Simulation summary

* interstitial O near the SiO<sub>2</sub>/GaN(1-100) interface, at a depth of 0.7 Å in amorphous SiO<sub>2</sub> from interface 1, first shell of 2 Ga + 1 Si for defect charge +2 and 1 Ga + 1 Si for -2: HSE06 (remark: one site in one model; includes a wider rearrangement of the stack; the defect moves or rebonds away from this site; this method missed its lab check) E<sub>t</sub> − E<sub>v</sub> (+1/0), a-SiO<sub>2</sub> 1.94 eV, conduction band minimum of amorphous SiO<sub>2</sub> minus the (+1/0) charge transition level 5.54 eV
* Si vacancy (V_Si) near the SiO<sub>2</sub>/4H-SiC(1-100) interface, in 4H-SiC at 1.1 Å from interface 2, a (3C, 1O)-coordinated site: HSE06 (remark: one site in one model; the defect moves or rebonds away from this site; this method missed its lab check) E<sub>t</sub> − E<sub>v</sub> (+1/0), a-SiO<sub>2</sub> 4.30 eV, conduction band minimum of amorphous SiO<sub>2</sub> minus the (+1/0) charge transition level 3.17 eV
* vacant O site near the interface of SiO<sub>2</sub> on both polar faces of Al<sub>0.25</sub>Ga<sub>0.75</sub>N, 1.4 Å on the a-SiO<sub>2</sub> side of interface 1, Al<sub>0.25</sub>Ga<sub>0.75</sub>N(0001) metal face, at a site bonded to 1 Ga + 2 Si: HSE06 (remark: one site in one model; includes a wider rearrangement of the stack; not converged with the cell's size; this method missed its lab check) E<sub>t</sub> − E<sub>v</sub> (0/-2), a-SiO<sub>2</sub> 4.35 eV, conduction band minimum of amorphous SiO<sub>2</sub> minus the (0/-2) charge transition level 3.12 eV